Simulation summary

hafnium nickel stannide half-Heusler, temperature: 300 by Boltzmann equation in r2SCAN -> mean lattice thermal conductivity at 300 K by the Boltzmann equation in r2SCAN 19.07 W/(m K), lattice thermal conductivity in its worst direction at 300 K by the Boltzmann equation in r2SCAN 19.07 W/(m K), ratio of the best direction's lattice thermal conductivity to the worst's at 300 K by the Boltzmann equation in r2SCAN 1.00, mean width of the phonons, as a share of their frequency, at 300 K by the Boltzmann equation in r2SCAN 0.53 %, share of the lattice thermal conductivity that is tunnelling between modes at 300 K by the Boltzmann equation in r2SCAN 0.41 %; vs experiment: thermal conductivity 7 W/(m K) (MgAgAs type, 298 K, approximate value)
forsterite (Mg2SiO4) in Pnma, temperature: 300 by Boltzmann equation in r2SCAN -> mean lattice thermal conductivity at 300 K by the Boltzmann equation in r2SCAN 10.86 W/(m K), lattice thermal conductivity in its worst direction at 300 K by the Boltzmann equation in r2SCAN 6.54 W/(m K), ratio of the best direction's lattice thermal conductivity to the worst's at 300 K by the Boltzmann equation in r2SCAN 2.14, mean width of the phonons, as a share of their frequency, at 300 K by the Boltzmann equation in r2SCAN 1.18 %, share of the lattice thermal conductivity that is tunnelling between modes at 300 K by the Boltzmann equation in r2SCAN 4.78 %; vs experiment: thermal conductivity 3.46 W/(m K) (forsterite, ceramic)
Al3AuTa2 in P6_3/mmc, temperature: 300 by Boltzmann equation in r2SCAN (remark: without scattering by electrons; metallic, and in good metals electrons carry most of the heat; the lattice part leaves out scattering by electrons, so may be too high) -> mean lattice thermal conductivity at 300 K by the Boltzmann equation in r2SCAN 11.43 W/(m K), lattice thermal conductivity in its worst direction at 300 K by the Boltzmann equation in r2SCAN 10.29 W/(m K), ratio of the best direction's lattice thermal conductivity to the worst's at 300 K by the Boltzmann equation in r2SCAN 1.33
Ba2IrO5 in Pnma, temperature: 300 by Boltzmann equation in r2SCAN+rVV10 (remark: without scattering by spins) -> mean lattice thermal conductivity at 300 K by the Boltzmann equation in r2SCAN 2.02 W/(m K), lattice thermal conductivity in its worst direction at 300 K by the Boltzmann equation in r2SCAN 1.46 W/(m K), ratio of the best direction's lattice thermal conductivity to the worst's at 300 K by the Boltzmann equation in r2SCAN 2.02
AlMn2 in I4/mmm, temperature: 300 by Boltzmann equation in r2SCAN (remark: without scattering by electrons or spins; metallic, and in good metals electrons carry most of the heat; the lattice part leaves out scattering by electrons, so may be too high) -> mean lattice thermal conductivity at 300 K by the Boltzmann equation in r2SCAN 19.60 W/(m K), lattice thermal conductivity in its worst direction at 300 K by the Boltzmann equation in r2SCAN 14.88 W/(m K), ratio of the best direction's lattice thermal conductivity to the worst's at 300 K by the Boltzmann equation in r2SCAN 1.48